wurtzite aluminum nitride, nitrogen-site vacancy next to boron incorporated on the aluminum sublattice, charge 0, spin 1/2, about Cs symmetry, nucleus: Al with 4 N at 1.88 to 1.91 Å, 2.87 Å from the atom with the most spin, mean of 2 alike, the higher in isotropic coupling's size of 2 such; PBEsol on HSE06 geometries (remark: the isotropic part lacks core polarization); ²⁷Al Fermi contact coupling A_iso 40.0 MHz; axial part b of the aluminum-27 hyperfine interaction (A∥ = A_iso + 2b) 1.88 MHz